Relaxed structures from a DFT study of the reaction O-Al(iBu)2* + H2O → O-Al(iBu)(OH)* + isobutane (co-reactant's ligand exchange; following O-H* + Al(iBu)3 → O-Al(iBu)2* + isobutane; the grafted Al is bonded to one O and one OH of the surface) on hydroxylated α-Al2O3(0001), with 15.3 bridging OH per nm²

They can include metastable forms, forms that only their symmetry keeps from distorting, and reference structures, such as a clean host or a free molecule. Many lattices were held, and may come from another functional. Learned potentials proposed many of the starting structures, and made any amorphous part.

A slab (50 Al, 8 C, 40 H and 85 O atoms), relaxed in r2SCAN+rVV10 with the first 35 atoms held:
183
Lattice="12.5758 0 0 -6.2879 10.891 0 0 0 25" pbc="T T F"
Al 0.001 0 6
Al 8.085 1.556 6
Al 3.594 3.112 6
Al -0.897 4.668 6
Al 7.187 6.224 6
Al 2.696 7.78 6
Al -1.796 9.335 6
O 11.002 0.59 6.137
O 1.299 1.069 6.137
O 3.871 1.453 6.137
O 6.511 2.146 6.137
O 9.383 2.625 6.137
O -0.621 3.009 6.137
O 2.019 3.702 6.137
O 4.892 4.181 6.137
O 7.464 4.565 6.137
O -2.472 5.258 6.137
O 0.401 5.737 6.137
O 2.972 6.121 6.137
O 5.612 6.814 6.137
O -4.091 7.293 6.137
O -1.519 7.677 6.137
O 1.121 8.369 6.137
O 3.994 8.848 6.137
O 6.565 9.233 6.137
O -3.37 9.925 6.137
O -0.498 10.404 6.137
O 2.074 10.788 6.137
Al 5.39 1.038 7.002
Al 0.899 2.594 7.002
Al 8.984 4.149 7.002
Al 4.492 5.705 7.002
Al 0.001 7.261 7.002
Al -4.49 8.817 7.002
Al 3.594 10.373 7.002
Al 2.695 0.517 7.278
Al 10.778 2.073 7.28
Al 6.291 3.63 7.277
Al 1.796 5.191 7.278
Al -2.694 6.743 7.279
Al 5.39 8.298 7.278
Al 0.898 9.854 7.28
O 4.271 0.07 8.28
O 6.786 0.559 8.277
O 9.597 0.931 8.281
O -0.217 1.625 8.286
O 2.293 2.116 8.28
O 5.104 2.485 8.274
O 7.873 3.175 8.28
O 10.388 3.664 8.281
O 0.612 4.042 8.28
O 3.375 4.734 8.274
O 5.893 5.225 8.27
O 8.705 5.596 8.275
O -1.11 6.29 8.281
O 1.398 6.785 8.281
O 4.213 7.157 8.272
O 6.973 7.845 8.277
O -3.094 8.34 8.272
O -0.283 8.713 8.274
O 2.479 9.404 8.279
O 4.99 9.895 8.275
O -4.778 10.269 8.278
Al 3.595 3.115 9.134
Al -0.898 4.669 9.148
Al 7.195 6.218 9.147
Al 6.282 10.887 9.149
Al 8.084 1.552 9.159
Al 2.702 7.789 9.16
Al -1.796 9.334 9.15
Al 5.386 1.038 9.608
Al 0.893 2.591 9.604
Al 8.985 4.139 9.61
Al 4.506 5.708 9.593
Al 0.001 7.271 9.61
Al -4.497 8.814 9.604
Al 3.583 10.37 9.615
O 4.713 4.067 10.436
O 2.987 6.362 10.425
O -1.526 7.907 10.446
O 8.352 0.118 10.47
O 11.182 0.475 10.469
O 1.1 0.962 10.469
O 3.849 1.684 10.463
O 6.693 2.037 10.459
O 9.203 2.514 10.474
O -0.595 3.228 10.508
O 2.179 3.602 10.473
O 7.469 4.784 10.456
O -2.277 5.132 10.453
O 0.227 5.616 10.466
O 5.809 6.693 10.451
O 8.303 7.183 10.455
O 1.305 8.263 10.47
O 3.801 8.743 10.467
O 6.555 9.448 10.457
O -3.195 9.814 10.459
O -0.698 10.302 10.456
Al 1.841 5.261 11.328
Al 2.676 0.513 11.368
Al 10.782 2.065 11.411
Al 6.295 3.624 11.384
Al -2.691 6.743 11.367
Al 5.383 8.274 11.382
Al 0.882 9.853 11.398
Al 8.061 1.566 11.735
Al 3.586 3.136 11.682
Al -0.904 4.683 11.714
Al 7.175 6.234 11.715
Al -1.827 9.37 11.723
Al 6.241 10.864 11.716
Al 2.655 7.77 11.76
O 3.183 4.659 12.523
O -1.3 6.234 12.539
O 4.235 7.298 12.527
O -4.772 10.451 12.549
O 4.03 0.023 12.606
O 6.912 0.449 12.574
H 4.79 0.633 12.635
O 9.608 1.102 12.572
O 2.362 2.085 12.612
O 5.093 2.658 12.567
O 7.656 3.093 12.624
O -2.007 3.556 12.616
O 6.046 5.102 12.592
H 3.903 5.309 12.602
O 8.72 5.764 12.557
O 1.596 6.633 12.629
H -0.593 6.905 12.565
O 6.769 7.753 12.615
O -2.945 8.226 12.602
H 7.531 8.357 12.639
O -0.294 8.901 12.565
O 2.292 9.32 12.635
O 5.121 9.745 12.6
H 3.049 9.936 12.63
O -0.439 1.479 12.656
H 0.417 1.925 12.687
H 8.403 3.716 12.655
O 0.633 4.36 12.813
H 1.09 3.502 12.897
H 6.416 4.83 13.437
H -2.557 7.951 13.439
H 7.047 0.245 13.506
H 9.754 1.304 13.497
H 2.733 1.8 13.456
H 5.237 2.94 13.472
H -1.669 3.31 13.483
H 8.877 6.023 13.468
H 4.411 7.426 13.46
H -0.125 9.15 13.489
H 5.465 9.465 13.453
H -4.564 10.58 13.475
Al 1.245 5.688 14.083
H 1.648 9.36 14.231
H 4.447 5.597 14.529
H -1.882 5.242 14.633
H -0.637 7.361 14.813
O 1.012 9.664 14.924
H 2.774 3.85 15.066
C -0.216 6.436 15.233
H 3.129 7.622 15.165
C 2.582 4.9 15.341
C 3.931 5.612 15.499
H -0.216 3.649 15.565
C -1.386 5.499 15.578
H 0.919 8.945 15.557
C 3.736 7.075 15.9
H -2.817 7.084 16.005
H 4.69 7.603 16.01
H 5.031 3.875 16.212
C -0.906 4.198 16.22
H 0.257 6.73 16.19
H 2.113 4.858 16.339
H -1.744 3.534 16.457
C 4.852 4.916 16.501
C -2.428 6.171 16.471
H 5.824 5.419 16.585
H 9.3 5.51 16.684
H 3.211 7.144 16.86
H -0.367 4.398 17.153
H -1.984 6.464 17.43
H 4.396 4.902 17.497

A slab (50 Al, 8 C, 38 H and 84 O atoms), relaxed in r2SCAN+rVV10 with the first 35 atoms held:
180
Lattice="12.5758 0 0 -6.2879 10.891 0 0 0 25" pbc="T T F"
Al 0.001 0 6
Al 8.085 1.556 6
Al 3.594 3.112 6
Al -0.897 4.668 6
Al 7.187 6.224 6
Al 2.696 7.78 6
Al -1.796 9.335 6
O 11.002 0.59 6.137
O 1.299 1.069 6.137
O 3.871 1.453 6.137
O 6.511 2.146 6.137
O 9.383 2.625 6.137
O -0.621 3.009 6.137
O 2.019 3.702 6.137
O 4.892 4.181 6.137
O 7.464 4.565 6.137
O -2.472 5.258 6.137
O 0.401 5.737 6.137
O 2.972 6.121 6.137
O 5.612 6.814 6.137
O -4.091 7.293 6.137
O -1.519 7.677 6.137
O 1.121 8.369 6.137
O 3.994 8.848 6.137
O 6.565 9.233 6.137
O -3.37 9.925 6.137
O -0.498 10.404 6.137
O 2.074 10.788 6.137
Al 5.39 1.038 7.002
Al 0.899 2.594 7.002
Al 8.984 4.149 7.002
Al 4.492 5.705 7.002
Al 0.001 7.261 7.002
Al -4.49 8.817 7.002
Al 3.594 10.373 7.002
Al 2.696 0.517 7.279
Al 10.778 2.073 7.279
Al 6.291 3.63 7.277
Al 1.797 5.191 7.278
Al -2.694 6.743 7.278
Al 5.389 8.298 7.279
Al 0.899 9.854 7.28
O 4.272 0.069 8.282
O 6.785 0.558 8.277
O 9.599 0.932 8.278
O -0.217 1.625 8.285
O 2.293 2.117 8.28
O 5.105 2.485 8.275
O 7.872 3.175 8.279
O 10.387 3.664 8.279
O 0.612 4.042 8.28
O 3.375 4.733 8.275
O 5.892 5.225 8.271
O 8.703 5.597 8.275
O -1.111 6.29 8.28
O 1.398 6.784 8.28
O 4.212 7.157 8.272
O 6.973 7.845 8.277
O -3.095 8.34 8.273
O -0.284 8.714 8.275
O 2.48 9.404 8.279
O 4.991 9.895 8.276
O -4.777 10.27 8.278
Al 3.596 3.115 9.137
Al -0.899 4.669 9.145
Al 7.192 6.22 9.148
Al 6.284 10.888 9.149
Al 8.086 1.55 9.153
Al 2.702 7.787 9.166
Al -1.797 9.333 9.152
Al 5.385 1.037 9.609
Al 0.895 2.593 9.605
Al 8.982 4.141 9.607
Al 4.502 5.709 9.595
Al 0.001 7.269 9.609
Al -4.498 8.814 9.605
Al 3.586 10.368 9.614
O 4.709 4.066 10.436
O -2.28 5.132 10.449
O 2.99 6.362 10.434
O -1.528 7.905 10.448
O 8.357 0.124 10.461
O 11.183 0.475 10.468
O 1.1 0.963 10.47
O 3.847 1.683 10.462
O 6.695 2.033 10.459
O 9.204 2.517 10.47
O -0.598 3.228 10.503
O 2.179 3.604 10.478
O 7.465 4.785 10.455
O 0.223 5.617 10.466
O 5.804 6.696 10.453
O 8.3 7.183 10.456
O 1.306 8.259 10.464
O 3.801 8.745 10.469
O 6.555 9.449 10.458
O -3.193 9.813 10.461
O -0.694 10.302 10.466
Al 1.84 5.262 11.336
Al 2.678 0.513 11.371
Al 10.783 2.065 11.403
Al 6.293 3.625 11.382
Al -2.695 6.739 11.367
Al 5.377 8.276 11.385
Al 0.899 9.854 11.389
Al 8.063 1.573 11.725
Al 3.586 3.137 11.686
Al -0.911 4.68 11.708
Al 7.169 6.234 11.717
Al -1.827 9.368 11.726
Al 6.242 10.864 11.714
Al 2.644 7.781 11.777
O 5.104 2.643 12.545
O 3.18 4.656 12.544
O -0.281 8.885 12.542
O 4.033 0.017 12.612
O 6.927 0.448 12.596
H 4.793 0.626 12.646
O 9.607 1.105 12.57
O 2.366 2.081 12.615
O 7.654 3.094 12.621
O -2.012 3.553 12.613
O 6.028 5.104 12.574
H 3.904 5.303 12.628
O 8.715 5.759 12.552
O -1.313 6.219 12.55
O 1.601 6.62 12.635
H -0.598 6.881 12.557
O 4.225 7.31 12.552
O 6.767 7.754 12.617
O -2.944 8.222 12.603
H 7.53 8.357 12.634
O 2.259 9.327 12.63
O 5.127 9.748 12.607
O -4.771 10.451 12.551
O -0.436 1.484 12.653
H 0.423 1.925 12.673
H 8.394 3.726 12.652
H 3.02 9.932 12.657
O 0.618 4.368 12.801
H 1.064 3.51 12.913
H 7.27 0.161 13.446
H -2.567 7.946 13.446
H 5.502 9.467 13.446
H 9.765 1.336 13.487
H 2.729 1.803 13.464
H 5.283 2.866 13.46
H -1.655 3.311 13.472
H 6.327 4.863 13.454
H 8.89 6.004 13.462
H 4.373 7.532 13.472
H -0.062 8.979 13.47
H -4.562 10.582 13.475
Al 1.226 5.687 14.094
H 3.762 3.513 14.545
H -0.684 7.389 14.613
H 4.551 5.829 14.814
C -0.155 6.629 15.208
H 1.249 8.999 15.391
H 1.451 3.736 15.544
C 3.58 4.01 15.505
C 2.165 4.583 15.478
H -0.95 5.92 15.493
C 4.612 5.125 15.65
H 5.637 4.734 15.697
H 2.381 7.685 15.706
C 1.542 8.246 16.136
H 2.011 5.107 16.434
H 3.063 2.147 16.51
C 0.366 7.33 16.47
H -1.095 8.932 16.532
H 4.786 2.554 16.608
C 3.773 2.974 16.613
H 4.437 5.684 16.577
H 1.914 8.778 17.018
H 0.728 6.569 17.175
C -0.73 8.124 17.18
H -1.583 7.485 17.424
H 3.604 3.428 17.597
H -0.371 8.581 18.109

A slab (50 Al, 4 C, 30 H and 85 O atoms), relaxed in r2SCAN+rVV10 with the first 35 atoms held:
169
Lattice="12.5758 0 0 -6.2879 10.891 0 0 0 25" pbc="T T F"
Al 0.001 0 6
Al 8.085 1.556 6
Al 3.594 3.112 6
Al -0.897 4.668 6
Al 7.187 6.224 6
Al 2.696 7.78 6
Al -1.796 9.335 6
O 11.002 0.59 6.137
O 1.299 1.069 6.137
O 3.871 1.453 6.137
O 6.511 2.146 6.137
O 9.383 2.625 6.137
O -0.621 3.009 6.137
O 2.019 3.702 6.137
O 4.892 4.181 6.137
O 7.464 4.565 6.137
O -2.472 5.258 6.137
O 0.401 5.737 6.137
O 2.972 6.121 6.137
O 5.612 6.814 6.137
O -4.091 7.293 6.137
O -1.519 7.677 6.137
O 1.121 8.369 6.137
O 3.994 8.848 6.137
O 6.565 9.233 6.137
O -3.37 9.925 6.137
O -0.498 10.404 6.137
O 2.074 10.789 6.137
Al 5.391 1.038 7.002
Al 0.899 2.594 7.002
Al 8.984 4.149 7.002
Al 4.492 5.705 7.002
Al 0.001 7.261 7.002
Al -4.491 8.817 7.002
Al 3.594 10.373 7.002
Al 2.695 0.517 7.279
Al 10.778 2.072 7.279
Al 6.29 3.63 7.276
Al 1.798 5.191 7.277
Al -2.695 6.744 7.277
Al 5.388 8.298 7.28
Al 0.9 9.854 7.28
O 4.273 0.069 8.283
O 6.785 0.56 8.278
O 9.598 0.933 8.277
O -0.216 1.625 8.286
O 2.294 2.116 8.281
O 5.105 2.483 8.275
O 7.871 3.176 8.279
O 10.387 3.665 8.28
O 0.613 4.041 8.279
O 3.375 4.732 8.273
O 5.892 5.223 8.271
O 8.703 5.596 8.273
O -1.111 6.29 8.28
O 1.397 6.784 8.279
O 4.212 7.156 8.272
O 6.972 7.845 8.276
O -3.094 8.34 8.272
O -0.284 8.714 8.274
O 2.478 9.405 8.277
O 4.99 9.896 8.274
O -4.777 10.269 8.28
Al 3.597 3.115 9.136
Al -0.897 4.668 9.14
Al 7.19 6.22 9.144
Al -1.796 9.333 9.148
Al 8.086 1.55 9.154
Al 2.703 7.79 9.171
Al 6.281 10.887 9.155
Al 5.386 1.039 9.609
Al 0.896 2.589 9.604
Al 8.98 4.142 9.606
Al 4.501 5.708 9.598
Al 0.007 7.268 9.605
Al -4.503 8.818 9.604
Al 3.586 10.367 9.614
O 4.706 4.063 10.437
O 2.983 6.356 10.424
O 8.308 7.184 10.445
O -1.521 7.906 10.449
O 8.356 0.128 10.459
O 11.181 0.476 10.468
O 1.099 0.962 10.472
O 3.848 1.68 10.468
O 6.69 2.038 10.466
O 9.201 2.519 10.469
O -0.599 3.227 10.503
O 2.181 3.604 10.475
O 7.468 4.787 10.457
O -2.281 5.136 10.45
O 0.224 5.608 10.465
O 5.806 6.692 10.454
O 1.304 8.256 10.464
O 3.795 8.745 10.464
O 6.551 9.448 10.457
O -3.191 9.813 10.46
O -0.691 10.303 10.467
Al 1.851 5.261 11.325
Al 2.672 0.511 11.373
Al 10.78 2.061 11.401
Al 6.286 3.638 11.388
Al -2.694 6.745 11.36
Al 5.366 8.27 11.404
Al 0.908 9.848 11.383
Al 8.057 1.578 11.724
Al 3.585 3.13 11.688
Al -0.92 4.678 11.697
Al 7.185 6.247 11.706
Al -1.823 9.375 11.718
Al 6.231 10.851 11.728
Al 2.665 7.771 11.793
O 3.196 4.657 12.502
O -1.284 6.239 12.543
H -0.6 6.934 12.482
O -4.773 10.445 12.548
O 4.036 0.016 12.615
O 6.93 0.443 12.6
H 4.793 0.629 12.647
O 9.601 1.113 12.571
O 2.363 2.067 12.616
O 5.099 2.654 12.566
O 7.649 3.102 12.623
O -2.022 3.558 12.61
O 6.041 5.132 12.585
O 8.727 5.77 12.557
O 1.56 6.623 12.611
O 4.232 7.362 12.593
O 6.79 7.765 12.596
O -2.935 8.225 12.599
H 7.539 8.383 12.608
O -0.285 8.88 12.555
O 2.256 9.322 12.627
O 5.098 9.745 12.589
O -0.439 1.485 12.651
H 0.424 1.922 12.657
H 8.396 3.725 12.656
H 4.419 6.415 12.679
H 3.033 9.908 12.661
O 0.566 4.364 12.849
H 1.046 3.525 12.971
H 7.317 0.155 13.432
H -2.55 7.945 13.436
H 5.335 9.374 13.443
H 9.765 1.341 13.487
H 2.726 1.771 13.458
H 5.272 2.916 13.471
H -1.656 3.304 13.462
H 3.128 4.747 13.476
H 6.381 4.888 13.45
H 8.858 6.061 13.461
H -0.089 9.075 13.472
H -4.578 10.551 13.478
Al 1.028 5.765 14.035
H -1.959 5.267 14.644
O 2.321 4.932 14.904
H -0.715 7.412 14.978
C -0.305 6.45 15.322
H -0.28 3.67 15.564
C -1.481 5.498 15.605
H 2.583 5.236 15.772
H -2.927 7.063 16.058
C -0.999 4.183 16.213
H 0.187 6.675 16.283
H -1.833 3.498 16.403
C -2.539 6.14 16.503
H 9.19 5.467 16.68
H -0.493 4.362 17.169
H -2.111 6.405 17.477

A slab (50 Al, 4 C, 30 H and 85 O atoms), relaxed in r2SCAN+rVV10 with the first 35 atoms held:
169
Lattice="12.5758 0 0 -6.2879 10.891 0 0 0 25" pbc="T T F"
Al 0.001 0 6
Al 8.085 1.556 6
Al 3.594 3.112 6
Al -0.897 4.668 6
Al 7.187 6.224 6
Al 2.696 7.78 6
Al -1.796 9.335 6
O 11.002 0.59 6.137
O 1.299 1.069 6.137
O 3.871 1.453 6.137
O 6.511 2.146 6.137
O 9.383 2.625 6.137
O -0.621 3.009 6.137
O 2.019 3.702 6.137
O 4.892 4.181 6.137
O 7.464 4.565 6.137
O -2.472 5.258 6.137
O 0.401 5.737 6.137
O 2.972 6.121 6.137
O 5.612 6.814 6.137
O -4.091 7.293 6.137
O -1.519 7.677 6.137
O 1.121 8.369 6.137
O 3.994 8.848 6.137
O 6.565 9.233 6.137
O -3.37 9.925 6.137
O -0.498 10.404 6.137
O 2.074 10.789 6.137
Al 5.391 1.038 7.002
Al 0.899 2.594 7.002
Al 8.984 4.149 7.002
Al 4.492 5.705 7.002
Al 0.001 7.261 7.002
Al -4.491 8.817 7.002
Al 3.594 10.373 7.002
Al 2.695 0.517 7.279
Al 10.778 2.073 7.28
Al 6.29 3.63 7.276
Al 1.797 5.191 7.277
Al -2.695 6.744 7.277
Al 5.388 8.299 7.279
Al 0.9 9.854 7.28
O 4.273 0.069 8.282
O 6.784 0.559 8.278
O 9.598 0.933 8.278
O -0.217 1.626 8.287
O 2.294 2.116 8.281
O 5.105 2.483 8.276
O 7.871 3.176 8.279
O 10.387 3.665 8.281
O 0.613 4.041 8.28
O 3.376 4.731 8.272
O 5.892 5.223 8.271
O 8.703 5.596 8.273
O -1.111 6.29 8.281
O 1.397 6.783 8.279
O 4.213 7.156 8.27
O 6.972 7.845 8.275
O -3.094 8.34 8.272
O -0.285 8.714 8.274
O 2.478 9.405 8.276
O 4.99 9.897 8.274
O -4.777 10.27 8.279
Al 3.597 3.115 9.136
Al -0.897 4.668 9.144
Al 7.191 6.22 9.143
Al -1.797 9.332 9.148
Al 8.086 1.55 9.154
Al 2.703 7.79 9.167
Al 6.281 10.887 9.155
Al 5.386 1.038 9.609
Al 0.894 2.59 9.606
Al 8.98 4.141 9.606
Al 4.504 5.708 9.596
Al 0.007 7.269 9.606
Al -4.503 8.818 9.604
Al 3.586 10.368 9.614
O 4.705 4.063 10.437
O 2.987 6.356 10.418
O 8.306 7.184 10.445
O 8.355 0.127 10.46
O 11.18 0.477 10.469
O 1.099 0.962 10.472
O 3.848 1.68 10.467
O 6.689 2.037 10.466
O 9.199 2.518 10.469
O -0.598 3.23 10.508
O 2.18 3.605 10.475
O 7.467 4.787 10.457
O -2.281 5.138 10.45
O 0.222 5.61 10.471
O 5.806 6.693 10.453
O -1.522 7.903 10.451
O 1.306 8.259 10.459
O 3.796 8.746 10.462
O 6.551 9.449 10.457
O -3.192 9.813 10.46
O -0.692 10.301 10.467
Al 1.855 5.264 11.32
Al 2.672 0.511 11.373
Al 10.779 2.063 11.404
Al 6.285 3.636 11.387
Al -2.698 6.744 11.36
Al 5.369 8.272 11.403
Al 0.907 9.846 11.384
Al 8.056 1.575 11.725
Al 3.582 3.128 11.688
Al -0.923 4.681 11.705
Al 7.181 6.246 11.705
Al -1.824 9.374 11.718
Al 6.231 10.854 11.728
Al 2.673 7.777 11.783
O 3.192 4.654 12.506
H -0.621 6.935 12.496
O -4.774 10.444 12.548
O 4.037 0.014 12.615
O 6.927 0.441 12.6
H 4.795 0.626 12.647
O 9.6 1.111 12.572
H 0.425 1.93 12.649
O 2.365 2.063 12.616
O 5.097 2.654 12.566
O 7.647 3.101 12.624
O -2.034 3.56 12.6
O 6.038 5.131 12.585
O 8.721 5.769 12.556
O -1.299 6.235 12.559
O 1.572 6.628 12.593
O 4.235 7.362 12.59
O 6.791 7.765 12.595
O -2.941 8.227 12.595
H 7.541 8.383 12.605
O -0.287 8.874 12.555
O 2.256 9.321 12.627
O 5.099 9.747 12.589
O -0.437 1.49 12.651
H 8.396 3.722 12.653
H 4.418 6.414 12.673
H 3.029 9.912 12.663
O 0.551 4.388 12.877
H 1.019 3.548 13.022
H 7.302 0.149 13.435
H 6.382 4.884 13.448
H -2.567 7.957 13.439
H 5.338 9.375 13.442
H 9.764 1.338 13.488
H 2.73 1.766 13.457
H 5.27 2.916 13.471
H -1.699 3.334 13.472
H 3.101 4.726 13.48
H 8.856 6.071 13.456
H -0.09 9.046 13.477
H -4.582 10.561 13.478
Al 1.047 5.809 14.033
H -0.919 7.264 14.825
O 2.283 4.902 14.915
H -2.198 5.003 15.146
C -0.096 6.746 15.339
H -0.757 3.996 15.372
H 2.616 5.252 15.742
H 0.506 7.545 15.804
C -1.451 4.678 15.88
C -0.707 5.884 16.454
H -1.964 4.105 16.66
H -2.487 7.074 16.769
H 0.111 5.497 17.08
C -1.637 6.696 17.352
H -1.12 7.562 17.776
H -2.038 6.097 18.177

A slab (50 Al, 4 C, 30 H and 85 O atoms), relaxed in r2SCAN+rVV10 with the first 35 atoms held:
169
Lattice="12.5758 0 0 -6.2879 10.891 0 0 0 25" pbc="T T F"
Al 0.001 0 6
Al 8.085 1.556 6
Al 3.594 3.112 6
Al -0.897 4.668 6
Al 7.187 6.224 6
Al 2.696 7.78 6
Al -1.796 9.335 6
O 11.002 0.59 6.137
O 1.299 1.069 6.137
O 3.871 1.453 6.137
O 6.511 2.146 6.137
O 9.383 2.625 6.137
O -0.621 3.009 6.137
O 2.019 3.702 6.137
O 4.892 4.181 6.137
O 7.464 4.565 6.137
O -2.472 5.258 6.137
O 0.401 5.737 6.137
O 2.972 6.121 6.137
O 5.612 6.814 6.137
O -4.091 7.293 6.137
O -1.519 7.677 6.137
O 1.121 8.369 6.137
O 3.994 8.848 6.137
O 6.565 9.233 6.137
O -3.37 9.925 6.137
O -0.498 10.404 6.137
O 2.074 10.789 6.137
Al 5.391 1.038 7.002
Al 0.899 2.594 7.002
Al 8.984 4.149 7.002
Al 4.492 5.705 7.002
Al 0.001 7.261 7.002
Al -4.491 8.817 7.002
Al 3.594 10.373 7.002
Al 2.696 0.517 7.28
Al 10.778 2.073 7.279
Al 6.29 3.629 7.277
Al 1.797 5.19 7.276
Al -2.694 6.744 7.278
Al 5.39 8.299 7.276
Al 0.899 9.854 7.281
O 4.273 0.068 8.287
O 6.784 0.557 8.28
O 9.597 0.933 8.279
O -0.217 1.627 8.286
O 2.294 2.118 8.282
O 5.106 2.485 8.276
O 7.871 3.174 8.28
O 10.387 3.663 8.28
O 0.612 4.042 8.281
O 3.376 4.731 8.274
O 5.892 5.225 8.272
O 8.703 5.595 8.274
O -1.111 6.29 8.278
O 1.398 6.783 8.276
O 4.215 7.158 8.265
O 6.972 7.846 8.276
O -3.096 8.34 8.273
O -0.286 8.714 8.274
O 2.482 9.406 8.274
O 4.992 9.897 8.274
O -4.777 10.27 8.278
Al 3.599 3.113 9.138
Al -0.901 4.671 9.145
Al 7.194 6.221 9.147
Al 6.283 10.888 9.149
Al 8.083 1.548 9.159
Al 2.703 7.79 9.15
Al -1.798 9.33 9.16
Al 5.385 1.031 9.615
Al 0.893 2.593 9.605
Al 8.979 4.138 9.608
Al 4.509 5.709 9.589
Al 0.001 7.275 9.609
Al -4.496 8.816 9.604
Al 3.584 10.374 9.613
O 4.704 4.071 10.444
O -2.283 5.129 10.447
O 2.999 6.366 10.411
O -1.534 7.898 10.442
O 1.313 8.271 10.445
O 8.355 0.124 10.466
O 11.184 0.477 10.468
O 1.102 0.963 10.469
O 3.847 1.688 10.467
O 6.689 2.033 10.466
O 9.201 2.516 10.472
O -0.594 3.23 10.512
O 2.173 3.608 10.482
O 7.462 4.783 10.456
O 0.219 5.614 10.464
O 5.808 6.695 10.452
O 8.297 7.183 10.453
O 3.81 8.747 10.46
O 6.557 9.451 10.456
O -3.193 9.809 10.465
O -0.697 10.295 10.479
Al 1.847 5.276 11.303
Al 2.68 0.511 11.368
Al 10.782 2.065 11.405
Al 6.288 3.624 11.386
Al -2.703 6.738 11.358
Al 5.386 8.279 11.381
Al 0.894 9.849 11.414
Al 8.062 1.569 11.732
Al 3.574 3.142 11.693
Al -0.917 4.681 11.713
Al 7.166 6.233 11.715
Al 2.667 7.804 11.741
Al -1.823 9.36 11.745
Al 6.243 10.868 11.716
O 8.709 5.756 12.549
O -1.331 6.218 12.546
O 1.589 6.651 12.545
H -0.63 6.89 12.539
O 4.23 7.302 12.53
O -4.771 10.449 12.548
O 4.025 0.02 12.612
O 6.919 0.455 12.591
O 9.611 1.103 12.572
O 2.36 2.082 12.618
O 5.087 2.661 12.569
O 7.654 3.096 12.623
O -2.02 3.553 12.613
H 8.398 3.724 12.646
O 3.157 4.662 12.551
O 6.036 5.104 12.596
H 3.878 5.314 12.621
O 6.769 7.755 12.615
O -2.94 8.214 12.615
H 7.534 8.356 12.636
O -0.284 8.913 12.565
O 2.271 9.325 12.627
O 5.127 9.749 12.603
H 4.797 0.614 12.652
O -0.428 1.493 12.651
H 0.43 1.94 12.653
H 3.023 9.942 12.657
O 0.577 4.42 12.884
H 1.044 3.578 13.021
H 2.741 1.778 13.449
H 6.413 4.833 13.438
H -2.53 7.923 13.437
H -0.04 8.569 13.436
H 5.485 9.463 13.448
H 7.186 0.135 13.456
H 9.763 1.326 13.49
H 5.244 2.935 13.474
H -1.659 3.307 13.468
H 8.892 6.018 13.453
H 4.383 7.478 13.46
H -4.556 10.57 13.472
Al 1.201 5.842 14.035
H 4.279 5.568 14.649
O 0.074 6.966 14.788
H 2.486 3.962 15.231
H 3.058 7.714 15.155
C 2.351 5.036 15.432
C 3.74 5.674 15.6
H 0.093 7.009 15.745
C 3.634 7.168 15.913
H 4.624 7.633 15.996
H 4.689 3.909 16.447
H 1.84 5.086 16.409
C 4.576 4.975 16.671
H 5.577 5.412 16.76
H 3.121 7.322 16.87
H 4.089 5.054 17.65
